Boltzmann equation in r2SCAN+U run on Fe2BaO4 in Cmc2_1 (remark: without scattering by spins) finished: ratio of κ_ph along the most conductive direction to that along the least conductive (300 K, Boltzmann equation, r²SCAN+U) = 1.20, minimum over directions of the lattice thermal conductivity κ_l at 300 K from Boltzmann transport using r2SCAN with a Hubbard U correction = 2.08 W/mK, orientation-averaged phonon thermal conductivity at T = 300 K from r²SCAN+U Boltzmann transport calculations = 2.27 W/mK, average κ_lat (r2SCAN+U, 300 K, grain size 50 nm) = 1.4 W/mK